Relaxed structures from a DFT study of interstitial H near the interface of SiO2 on GaN(1-100)

They can include metastable forms and reference structures, such as a clean host or a free molecule. Learned potentials proposed many of the starting structures, and made any amorphous part.

A periodic cell (Ga80H5N80O70Si35, net moment 1 μB), relaxed in r2SCAN:
270
Lattice="12.7344 0 0 0 10.3688 0 -0.7418 0.9081 25.2844" pbc="T T T"
N 10.893 4.717 0.423
Ga 10.901 2.742 0.597
N 4.576 4.843 0.62
Ga 1.389 8.05 0.604
N 10.846 9.903 0.639
N 1.459 10.04 0.587
Ga 1.4 2.802 0.677
N 7.717 4.621 0.697
N 1.393 4.755 0.659
Ga 10.93 7.949 0.653
Ga 7.736 8.022 0.689
Ga 4.591 2.886 0.796
Ga 4.547 8.062 0.791
N 4.619 10.018 0.815
Ga 7.729 2.706 0.942
N 7.694 9.989 0.896
Ga 12.517 0.246 1.492
Ga 12.484 5.433 1.474
N 12.508 2.195 1.565
Ga 9.337 5.373 1.554
Ga 2.966 5.484 1.586
N 9.339 7.32 1.62
N 12.547 7.385 1.582
Ga 9.341 0.219 1.722
Ga 2.982 0.287 1.685
N 2.978 2.237 1.672
N 9.4 2.163 1.722
Ga 6.168 5.431 1.653
N 2.919 7.426 1.66
N 6.156 7.374 1.674
Ga 6.143 0.271 1.832
N 6.108 2.21 1.827
N 12.499 4.79 3.344
Ga 12.504 2.828 3.409
N 2.965 4.813 3.423
N 9.34 4.778 3.418
Ga 12.525 8.013 3.421
N 12.521 9.976 3.366
Ga 9.363 2.826 3.519
Ga 2.96 2.858 3.495
N 6.145 4.803 3.488
Ga 2.936 8.028 3.493
Ga 6.15 8.002 3.515
Ga 9.343 7.976 3.461
N 9.343 9.933 3.52
N 2.958 9.984 3.489
Ga 6.14 2.855 3.603
N 6.14 9.951 3.603
Ga 1.347 5.432 4.332
Ga 10.939 5.423 4.341
Ga 7.76 0.23 4.449
Ga 10.956 0.227 4.374
Ga 1.345 0.252 4.364
N 1.35 2.207 4.37
N 7.765 2.188 4.442
N 10.955 2.183 4.404
Ga 4.538 5.445 4.394
Ga 7.759 5.425 4.387
N 1.35 7.383 4.404
N 4.532 7.389 4.415
N 7.754 7.369 4.412
N 10.95 7.372 4.38
Ga 4.531 0.249 4.452
N 4.528 2.203 4.451
Ga 1.353 2.836 6.208
Ga 10.929 2.83 6.229
N 1.356 4.791 6.184
N 4.546 4.795 6.233
N 7.747 4.785 6.228
N 10.925 4.786 6.193
Ga 1.361 8.019 6.241
Ga 7.745 8.011 6.25
Ga 10.943 8.01 6.224
N 1.357 9.974 6.206
N 10.938 9.963 6.217
Ga 4.539 2.842 6.268
Ga 7.751 2.832 6.265
Ga 4.534 8.018 6.258
N 4.533 9.968 6.269
N 7.745 9.961 6.272
N 2.937 2.194 7.143
N 12.508 2.191 7.147
Ga 2.94 5.433 7.131
Ga 6.149 5.428 7.143
Ga 9.343 5.421 7.139
Ga 12.509 5.428 7.13
N 9.353 7.372 7.15
Ga 9.349 10.605 7.148
Ga 12.516 10.605 7.146
N 6.148 2.195 7.164
N 9.343 2.192 7.177
N -0.211 7.379 7.193
N 2.942 7.385 7.197
N 6.136 7.377 7.162
Ga 2.935 10.609 7.157
Ga 6.136 10.607 7.158
Ga -0.239 2.835 8.966
Ga 2.944 2.836 8.961
Ga 6.145 2.837 8.99
Ga 9.32 2.831 9.009
N -0.232 4.791 8.979
N 2.941 4.793 8.972
N 6.15 4.79 8.992
N 9.333 4.782 8.992
Ga -0.192 8.018 9.04
Ga 2.942 8.024 9.049
Ga 6.125 8.015 8.997
Ga 9.352 8.018 8.975
N -0.221 9.965 8.985
N 2.941 9.969 8.992
N 6.126 9.964 8.986
N 9.333 9.971 8.986
N 1.349 2.176 9.857
N 4.545 2.183 9.872
N 10.914 2.198 9.929
Ga 4.542 5.441 9.874
Ga 7.744 5.406 9.916
Ga 10.918 5.418 9.91
Ga 1.356 5.459 9.891
N 7.75 7.356 9.861
N 10.938 7.368 9.944
Ga 1.362 10.581 9.926
Ga 4.532 10.592 9.909
Ga 7.719 10.623 9.867
Ga 10.928 10.608 9.892
N 7.721 2.21 9.958
N 4.536 7.39 9.983
N 1.384 7.401 10.078
Ga 1.351 2.866 11.624
Ga 7.745 8.038 11.636
Ga 4.528 2.843 11.664
Ga 10.91 2.84 11.748
N 1.344 4.831 11.713
N 4.546 4.801 11.688
N 4.51 9.965 11.742
N 7.699 9.979 11.676
N 10.928 9.96 11.72
Ga 7.681 2.819 11.816
N 7.764 4.768 11.813
N 10.898 4.798 11.786
Ga 4.555 8.028 11.841
Ga 10.951 8.018 11.752
N 1.365 9.947 11.763
Ga 1.408 8.025 12
N 2.916 2.239 12.529
N 9.315 2.147 12.646
N -0.205 2.158 12.62
Ga 2.97 5.439 12.641
N 6.236 7.33 12.62
Ga 9.303 10.58 12.582
N 6.06 2.135 12.748
Ga -0.209 5.401 12.691
Ga 6.118 5.376 12.664
Ga 9.332 5.47 12.692
N 9.31 7.42 12.653
Ga -0.225 10.547 12.684
Ga 6.113 10.54 12.677
Ga 2.938 10.623 12.727
N -0.259 7.338 12.913
N 3.095 7.386 13.122
H 9.347 2.402 13.635
O 2.813 4.486 14.149
Si -0.034 2.771 14.236
Si 2.845 2.9 14.155
O -0.376 4.364 14.246
O 5.995 4.403 14.208
O 6.111 9.53 14.209
O 9.148 9.775 14.191
H 2.844 10.314 14.21
Si 5.713 2.835 14.345
Si 6.366 7.954 14.264
Si 9.205 8.184 14.258
O -0.273 9.639 14.281
Si 12.13 8.092 14.514
H 10.864 4.752 14.594
O 9.875 4.962 14.716
O 1.441 2.374 14.782
O 4.214 2.398 14.836
Si 3.624 7.494 14.888
O 7.831 7.56 14.891
O 5.203 7.078 14.969
O 10.586 7.744 14.954
O 11.587 1.969 15.094
O 6.579 2.116 15.48
O 3.681 8.93 15.69
O 2.825 6.466 15.842
O 0.146 7.402 15.763
O 8.031 4.037 16.305
Si 9.496 4.641 16.34
Si 11.454 2.22 16.682
Si 7.319 2.67 16.785
O 10.566 3.557 16.838
O 8.324 1.464 17.077
O 0.173 2.529 17.285
Si 3.901 9.163 17.294
O 9.552 5.842 17.38
Si 0.092 7.608 17.382
O 10.81 0.971 17.463
Si 2.774 6.424 17.47
O 0.395 9.183 17.599
O 2.799 10.287 17.694
O 1.231 6.596 17.935
O 3.64 7.701 17.964
O 5.3 9.625 17.996
O 6.483 3.041 18.1
O 3.398 5.089 18.121
Si 9.369 1.056 18.207
O 11.461 7.307 18.176
Si 1.455 9.951 18.537
Si 10.133 6.567 18.713
O 8.976 10.024 18.819
Si 0.504 2.431 18.869
O 0.86 0.903 19.217
O 1.708 3.404 19.167
O 8.942 7.522 19.211
O 9.414 2.238 19.316
O 4.255 2.855 19.314
Si 3.155 4.026 19.326
Si 5.83 2.591 19.508
Si 5.63 9.869 19.594
O 11.963 2.922 19.71
O 1.852 8.904 19.673
O 6.1 1.034 19.779
Si 8.529 8.916 19.892
O 10.506 5.636 19.997
O 6.913 8.981 20.081
Si 10.615 2.386 20.407
O 4.293 9.632 20.5
O 6.448 3.404 20.767
O 3.189 4.694 20.783
Si 2.94 8.776 20.845
O 10.909 0.897 20.921
O 3.416 7.26 20.935
O 8.218 5.318 21.166
O 5.539 5.813 21.216
O 9.406 9.128 21.249
Si 9.815 5.074 21.366
O 10.14 3.488 21.478
Si 3.943 5.888 21.531
Si 6.743 4.782 21.56
O 12.056 8.986 21.776
Si 10.72 9.923 21.803
O 2.066 9.156 22.135
O 10.385 5.748 22.748
Si 0.587 9.295 22.787
O 3.514 5.779 23.097
O 0.322 10.884 23.095
O 6.736 4.678 23.177
O 10.543 10.465 23.303
O 2.63 0.902 23.832
O 8.212 11.054 23.814
O 8.283 6.617 23.933
O 5.428 11.082 23.875
Si 9.887 6.478 24.123
O 5.641 6.822 24.113
O 0.555 8.435 24.148
Si 9.74 1.057 24.287
Si 1.095 1.298 24.252
Si 6.915 5.865 24.257
O 10.077 2.624 24.358
O 0.782 2.862 24.352
Si 4.05 6.624 24.361
O 10.443 7.946 24.362
Si 6.859 1.175 24.541
Si 4.031 1.312 24.494
O 4.076 2.908 24.533
O 3.483 8.104 24.5
H 7.044 8.737 24.464
O 6.949 2.748 24.662
H 0.679 6.006 24.978

A periodic cell (Ga80H5N80O70Si35, net moment 1 μB), relaxed in r2SCAN:
270
Lattice="12.7344 0 0 0 10.3688 0 -0.7418 0.9081 25.2844" pbc="T T T"
N 10.896 4.703 0.424
Ga 10.911 2.729 0.591
N 4.577 4.844 0.621
Ga 10.938 7.935 0.646
Ga 1.398 8.043 0.609
N 10.859 9.888 0.634
N 1.471 10.033 0.595
Ga 1.409 2.796 0.678
N 7.716 4.612 0.698
N 1.399 4.749 0.664
Ga 7.749 8.017 0.683
Ga 4.6 2.886 0.796
Ga 4.556 8.064 0.802
N 4.63 10.018 0.821
Ga 7.74 2.7 0.94
N 7.707 9.986 0.894
Ga 12.526 0.237 1.489
Ga 9.341 5.364 1.548
Ga 12.486 5.424 1.472
N 12.518 2.187 1.568
Ga 6.174 5.429 1.648
Ga 2.972 5.481 1.59
N 9.348 7.311 1.623
N 12.552 7.376 1.586
Ga 9.355 0.21 1.715
Ga 2.993 0.284 1.686
N 2.988 2.235 1.675
N 9.412 2.155 1.722
N 2.926 7.423 1.671
N 6.17 7.372 1.675
Ga 6.158 0.268 1.829
N 6.119 2.207 1.825
N 12.509 4.785 3.347
Ga 12.516 2.822 3.409
N 2.976 4.811 3.429
N 9.353 4.773 3.418
Ga 12.534 8.007 3.421
N 12.532 9.971 3.367
Ga 9.379 2.821 3.517
Ga 2.972 2.856 3.495
N 6.16 4.803 3.488
Ga 2.947 8.026 3.498
Ga 6.172 8.001 3.513
Ga 9.357 7.971 3.461
N 9.359 9.928 3.517
N 2.972 9.983 3.492
Ga 6.158 2.854 3.6
N 6.16 9.95 3.601
Ga 1.356 5.43 4.335
Ga 10.95 5.418 4.345
Ga 1.356 0.249 4.362
Ga 7.78 0.228 4.447
Ga 10.969 0.222 4.375
Ga 4.549 0.251 4.442
N 1.362 2.206 4.372
N 4.544 2.204 4.446
N 7.782 2.187 4.443
N 10.968 2.179 4.406
Ga 4.554 5.444 4.392
Ga 7.775 5.422 4.389
N 1.359 7.381 4.406
N 4.553 7.388 4.406
N 7.772 7.367 4.42
N 10.96 7.367 4.387
Ga 1.365 2.837 6.21
Ga 10.945 2.827 6.232
N 1.366 4.792 6.187
N 4.568 4.796 6.229
N 7.769 4.785 6.23
N 10.94 4.783 6.197
Ga 1.371 8.017 6.244
Ga 4.564 8.02 6.243
Ga 10.957 8.006 6.232
N 1.37 9.973 6.203
N 10.954 9.96 6.216
Ga 4.561 2.845 6.261
Ga 7.775 2.831 6.266
Ga 7.77 8.009 6.26
N 4.557 9.97 6.255
N 7.77 9.961 6.27
N -0.211 2.188 7.149
N 2.957 2.199 7.13
Ga 2.958 5.434 7.124
Ga 6.171 5.429 7.146
Ga 12.519 5.426 7.144
Ga 2.958 10.615 7.136
Ga 6.158 10.609 7.147
N 6.168 2.197 7.155
N 9.363 2.188 7.181
Ga 9.363 5.418 7.156
N -0.204 7.377 7.199
N 2.973 7.384 7.158
N 6.158 7.379 7.163
N 9.373 7.371 7.172
Ga -0.205 10.601 7.15
Ga 9.372 10.6 7.158
Ga -0.225 2.832 8.974
Ga 2.97 2.844 8.951
Ga 6.171 2.845 8.982
Ga 9.351 2.828 9.021
N -0.224 4.788 8.988
N 2.963 4.796 8.958
N 6.173 4.797 8.988
N 9.356 4.78 8.999
Ga 2.987 8.033 9
Ga 6.153 8.018 9.003
Ga 9.377 8.008 9.011
N -0.204 9.959 8.984
N 2.971 9.978 8.958
N 6.149 9.967 8.965
N 9.359 9.963 8.992
Ga -0.182 8.009 9.059
N 1.378 2.19 9.838
N 4.571 2.192 9.855
N 7.743 2.213 9.945
N 10.939 2.177 9.941
Ga 4.558 5.449 9.869
Ga 7.769 5.408 9.932
Ga 1.376 5.455 9.889
N 7.767 7.359 9.883
Ga 1.394 10.598 9.892
Ga 4.556 10.6 9.888
Ga 7.735 10.625 9.858
Ga 10.953 10.585 9.918
Ga 10.933 5.398 9.964
N 1.439 7.393 9.967
N 4.558 7.399 9.97
N 10.957 7.355 10.003
Ga 1.383 2.845 11.627
Ga 4.557 2.858 11.652
N 1.362 4.827 11.71
N 4.55 4.813 11.674
Ga 7.738 8.046 11.671
N 10.943 9.912 11.748
N 1.431 9.98 11.706
N 4.538 9.97 11.703
N 7.701 9.988 11.652
Ga 7.71 2.834 11.805
Ga 10.943 2.823 11.778
N 7.768 4.778 11.797
N 10.889 4.763 11.808
Ga 4.572 8.037 11.842
Ga 1.461 8.044 11.9
Ga 10.898 7.961 11.853
N 2.964 2.241 12.515
N -0.155 2.091 12.603
N 9.332 2.145 12.633
Ga 6.126 5.393 12.649
N 6.222 7.34 12.636
Ga 9.306 10.585 12.566
N 6.091 2.154 12.719
Ga 2.978 5.436 12.665
N 9.232 7.457 12.744
Ga -0.174 10.479 12.663
Ga 2.981 10.629 12.702
Ga 6.127 10.559 12.659
Ga -0.189 5.263 12.764
Ga 9.299 5.444 12.808
N 3.14 7.375 13.116
N 11.866 6.977 13.359
H 9.357 2.387 13.625
H 11.087 6.467 13.809
Si 0.055 2.662 14.245
Si 2.903 2.867 14.16
O 5.996 4.43 14.184
O 2.856 4.456 14.163
O -0.16 9.482 14.215
O 6.006 9.549 14.179
O 8.994 9.868 14.178
H 2.896 10.282 14.172
Si 5.768 2.856 14.324
O -0.202 4.235 14.268
Si 6.3 7.981 14.284
Si 9.097 8.282 14.345
O 9.544 5.164 14.616
Si 11.984 8.098 14.734
O 1.54 2.246 14.779
O 4.287 2.374 14.821
Si 3.593 7.505 14.896
O 5.164 7.079 14.996
O 7.735 7.659 14.978
O 11.7 1.797 15.071
O 10.423 8.044 15.223
O 6.7 2.19 15.428
O 3.655 8.948 15.687
O 2.755 6.508 15.859
O -0.001 7.373 15.944
Si 9.425 4.731 16.17
O 10.406 3.496 16.51
O 7.953 4.172 16.501
Si 11.388 2.248 16.59
Si 7.303 2.741 16.817
O 8.259 1.501 17.142
O 0.044 2.704 17.263
O 9.747 5.845 17.298
Si 3.885 9.198 17.288
O 10.782 1.02 17.44
Si 2.751 6.462 17.497
Si 0.06 7.641 17.544
O 0.381 9.225 17.645
O 2.793 10.337 17.669
O 1.236 6.641 18.041
O 3.619 7.745 17.97
O 5.282 9.653 17.999
O 6.327 3.007 18.062
O 3.406 5.133 18.138
Si 9.353 1.062 18.204
O 11.468 7.377 18.402
Si 1.45 10.045 18.525
Si 10.122 6.536 18.705
Si 0.43 2.547 18.824
O 9.018 9.991 18.774
O 0.851 1.026 19.128
O 1.617 3.543 19.13
O 8.887 7.468 19.171
O 9.39 2.209 19.35
O 4.136 2.82 19.309
Si 3.104 4.054 19.319
Si 5.724 2.589 19.492
Si 5.627 9.874 19.597
O 11.917 2.965 19.74
O 1.84 9.045 19.704
O 6.041 1.05 19.817
Si 8.541 8.889 19.84
O 10.432 5.574 19.988
O 6.93 9.005 20.055
Si 10.592 2.374 20.428
O 4.317 9.588 20.532
O 6.335 3.447 20.732
O 3.187 4.676 20.799
Si 2.928 8.789 20.848
O 10.932 0.886 20.927
O 3.315 7.241 20.879
O 8.169 5.295 21.195
O 5.505 5.878 21.224
O 9.431 9.093 21.199
Si 9.765 5.037 21.369
O 10.085 3.452 21.514
Si 6.674 4.797 21.55
Si 3.902 5.91 21.514
O 12.07 8.966 21.779
Si 10.728 9.897 21.78
O 2.079 9.13 22.17
O 10.364 5.724 22.741
Si 0.59 9.275 22.797
O 3.493 5.818 23.091
O 0.324 10.864 23.113
O 6.654 4.677 23.174
O 10.536 10.429 23.288
O 2.639 0.898 23.837
O 8.221 11.046 23.811
O 8.272 6.583 23.932
O 5.438 11.082 23.88
Si 9.878 6.456 24.113
O 5.637 6.839 24.139
O 0.546 8.416 24.162
Si 9.755 1.036 24.273
Si 1.103 1.288 24.255
Si 6.893 5.852 24.252
O 10.103 2.601 24.36
O 0.79 2.851 24.358
Si 4.043 6.637 24.361
O 10.431 7.923 24.362
Si 6.873 1.175 24.537
Si 4.04 1.309 24.495
O 4.087 2.905 24.537
O 3.478 8.116 24.515
H 7.075 8.73 24.461
O 6.976 2.748 24.658
H 0.686 6.001 24.984

A periodic cell (Ga80H5N80O70Si35, charge -1), relaxed in r2SCAN:
270
Lattice="12.7344 0 0 0 10.3688 0 -0.7418 0.9081 25.2844" pbc="T T T"
N 10.9 4.711 0.41
Ga 10.913 2.739 0.591
N 4.58 4.851 0.626
Ga 10.939 7.944 0.647
Ga 1.399 8.053 0.606
N 10.858 9.899 0.642
N 1.471 10.044 0.596
Ga 1.412 2.805 0.684
N 7.718 4.619 0.69
N 1.403 4.758 0.666
Ga 7.747 8.026 0.691
Ga 4.601 2.893 0.801
Ga 4.557 8.069 0.804
N 4.63 10.024 0.822
Ga 7.74 2.709 0.946
N 7.705 9.996 0.898
Ga 12.527 0.247 1.496
Ga 9.344 5.372 1.543
Ga 12.488 5.433 1.471
N 12.519 2.198 1.569
Ga 2.975 5.49 1.596
N 9.349 7.321 1.622
N 12.554 7.386 1.585
Ga 9.355 0.22 1.722
Ga 2.994 0.292 1.691
N 2.99 2.243 1.68
N 9.414 2.165 1.721
Ga 6.178 5.436 1.652
N 2.927 7.432 1.671
N 6.168 7.38 1.681
Ga 6.155 0.276 1.835
N 6.119 2.216 1.83
N 12.512 4.795 3.344
Ga 12.519 2.833 3.414
N 2.979 4.819 3.431
N 9.356 4.783 3.412
Ga 12.538 8.015 3.426
N 12.536 9.98 3.368
Ga 9.382 2.831 3.52
Ga 2.975 2.864 3.503
N 6.162 4.811 3.489
Ga 2.949 8.034 3.505
Ga 6.168 8.008 3.525
Ga 9.359 7.979 3.467
N 9.36 9.937 3.519
N 2.975 9.991 3.494
Ga 6.158 2.861 3.607
N 6.157 9.957 3.604
Ga 1.359 5.438 4.343
Ga 10.954 5.428 4.349
Ga 10.972 0.231 4.381
Ga 1.361 0.257 4.37
N 1.365 2.214 4.372
N 7.784 2.195 4.44
N 10.971 2.189 4.405
Ga 7.778 5.431 4.393
Ga 4.556 5.451 4.403
N 1.362 7.389 4.41
N 4.549 7.396 4.42
N 7.772 7.375 4.418
N 10.965 7.378 4.387
Ga 7.779 0.236 4.453
Ga 4.549 0.255 4.458
N 4.546 2.21 4.452
Ga 1.371 2.843 6.218
Ga 10.95 2.838 6.238
N 1.371 4.799 6.187
N 4.569 4.802 6.233
N 7.773 4.793 6.228
N 10.946 4.794 6.195
Ga 10.964 8.016 6.242
N 1.378 9.98 6.202
N 10.961 9.971 6.214
Ga 4.562 2.848 6.275
Ga 7.777 2.839 6.271
Ga 1.375 8.024 6.257
Ga 4.556 8.023 6.271
Ga 7.771 8.016 6.266
N 4.556 9.974 6.267
N 7.769 9.967 6.267
N -0.205 2.199 7.147
N 2.959 2.2 7.137
Ga 2.959 5.438 7.14
N 6.173 2.2 7.156
N 9.366 2.2 7.174
Ga -0.21 5.438 7.155
Ga 6.176 5.433 7.155
Ga 9.368 5.431 7.162
N -0.194 7.387 7.206
N 2.962 7.389 7.193
N 6.159 7.382 7.165
N 9.375 7.382 7.161
Ga -0.195 10.61 7.156
Ga 2.957 10.613 7.161
Ga 6.162 10.611 7.163
Ga 9.372 10.61 7.157
Ga -0.213 2.849 8.98
Ga 2.967 2.837 8.967
Ga 6.179 2.84 8.993
Ga 9.354 2.847 9.021
N -0.213 4.804 8.988
N 2.964 4.794 8.963
N 6.182 4.792 8.986
N 9.366 4.795 8.996
Ga 6.157 8.016 9.016
Ga 9.392 8.019 9.012
N -0.192 9.968 8.974
N 2.967 9.97 8.978
N 6.16 9.965 8.975
N 9.365 9.976 8.975
Ga -0.182 8.018 9.084
Ga 2.959 8.024 9.062
N 1.378 2.173 9.847
N 4.575 2.182 9.852
N 7.754 2.206 9.942
N 10.945 2.222 9.921
Ga 4.568 5.438 9.875
Ga 7.78 5.407 9.943
Ga 1.379 5.46 9.914
N 7.775 7.359 9.867
Ga 1.387 10.574 9.935
Ga 4.562 10.589 9.901
Ga 7.756 10.616 9.879
Ga 10.96 10.634 9.891
Ga 10.941 5.431 9.978
N 4.559 7.386 9.971
N 10.956 7.382 9.985
N 1.413 7.4 10.073
Ga 1.386 2.858 11.631
Ga 4.562 2.837 11.657
N 1.379 4.81 11.708
N 4.573 4.793 11.673
Ga 7.792 8.014 11.671
N 1.408 9.925 11.743
N 4.549 9.95 11.709
N 7.74 9.965 11.669
N 10.969 10.016 11.678
Ga 7.727 2.821 11.812
Ga 10.954 2.834 11.779
N 7.793 4.758 11.792
N 10.92 4.777 11.811
Ga 4.582 8.018 11.846
Ga 10.973 8.039 11.876
Ga 1.407 8.005 12.051
N 2.963 2.215 12.508
N -0.147 2.138 12.607
N 9.346 2.136 12.643
Ga 2.989 5.407 12.649
N 6.247 7.32 12.61
Ga 9.35 10.561 12.614
N 6.098 2.123 12.707
Ga 6.159 5.368 12.652
N 9.302 7.378 12.688
Ga -0.176 10.526 12.724
Ga 6.151 10.526 12.66
Ga 2.974 10.599 12.708
Ga -0.19 5.364 12.767
Ga 9.354 5.427 12.819
N -0.193 7.274 12.899
N 3.118 7.362 13.1
H 10.963 8.834 13.489
H 9.37 2.429 13.622
O 2.904 4.436 14.148
Si 0.049 2.742 14.238
Si 2.905 2.849 14.152
O 6.008 4.388 14.18
O 6.055 9.519 14.18
O 9.049 9.772 14.21
H 2.952 10.28 14.185
Si 5.766 2.816 14.312
O -0.176 4.321 14.263
Si 6.371 7.951 14.262
Si 9.242 8.17 14.315
O 0.054 9.641 14.314
Si 11.997 8.192 14.455
O 9.475 4.973 14.588
O 1.522 2.286 14.779
O 4.283 2.341 14.815
Si 3.623 7.477 14.876
O 7.811 7.584 14.905
O 5.199 7.067 14.952
O 11.658 1.909 15.053
O 10.514 7.702 15.197
O 6.679 2.109 15.409
O 0.103 7.454 15.69
O 3.672 8.91 15.685
O 2.831 6.444 15.83
Si 9.366 4.686 16.163
O 7.908 4.089 16.498
Si 11.384 2.282 16.596
O 10.403 3.531 16.626
Si 7.273 2.66 16.799
O 8.243 1.434 17.132
O 0.059 2.691 17.265
O 9.566 5.832 17.282
Si 0.035 7.617 17.293
Si 3.867 9.159 17.286
O 10.786 1.028 17.423
Si 2.727 6.427 17.455
O 0.349 9.188 17.579
O 2.77 10.292 17.668
O 1.182 6.612 17.878
O 6.291 2.918 18.043
O 3.588 7.706 17.969
O 5.263 9.625 18.004
Si 9.362 1.062 18.19
O 3.353 5.108 18.155
O 11.444 7.311 18.165
Si 1.403 9.979 18.483
Si 10.103 6.544 18.615
Si 0.421 2.492 18.824
O 9.047 10.012 18.817
O 0.802 0.958 19.107
O 1.617 3.461 19.176
O 8.913 7.499 19.158
O 9.379 2.228 19.322
O 4.138 2.819 19.348
Si 3.082 4.031 19.339
Si 5.721 2.563 19.498
Si 5.61 9.851 19.596
O 11.914 2.935 19.74
O 1.801 8.989 19.677
Si 8.543 8.895 19.848
O 6.016 1.025 19.852
O 10.442 5.617 19.936
O 6.927 8.995 20.049
Si 10.565 2.392 20.414
O 4.292 9.557 20.518
O 6.368 3.445 20.708
O 3.154 4.664 20.818
Si 2.893 8.771 20.821
O 3.286 7.226 20.901
O 10.869 0.911 20.959
O 8.162 5.342 21.154
O 5.482 5.856 21.218
O 9.406 9.09 21.229
Si 9.765 5.088 21.314
O 10.068 3.499 21.476
Si 6.684 4.803 21.524
Si 3.882 5.895 21.521
O 12.051 8.991 21.776
Si 10.7 9.908 21.792
O 2.057 9.152 22.144
O 10.354 5.763 22.704
Si 0.578 9.298 22.787
O 3.487 5.807 23.104
O 0.318 10.887 23.112
O 6.686 4.682 23.151
O 10.534 10.424 23.312
O 2.637 0.904 23.839
O 8.22 11.061 23.818
O 8.273 6.601 23.931
O 5.437 11.091 23.883
Si 9.88 6.469 24.094
O 5.637 6.831 24.125
Si 6.899 5.854 24.24
O 0.546 8.439 24.154
Si 9.755 1.044 24.283
Si 1.102 1.299 24.257
O 10.105 2.609 24.359
O 0.796 2.864 24.363
Si 4.044 6.637 24.363
O 10.436 7.933 24.362
Si 6.87 1.187 24.542
Si 4.038 1.316 24.498
O 4.083 2.912 24.541
O 3.484 8.119 24.515
H 7.057 8.738 24.467
O 6.965 2.76 24.662
H 0.693 6.006 24.985
